{"formula": "Ba3HfZrO7", "sg": "I4mm", "xc": "MACE-MPA-0 (machine-learned potential)", "lowest q = 0 optical phonon frequency ν_opt (minus sign if imaginary) [cm-1]": 59.66}
{"formula": "Fe3PtCo2", "sg": "P4/mmm", "xc": "LDA (VWN)", "magnetic moment [μB/atom]": 1.99}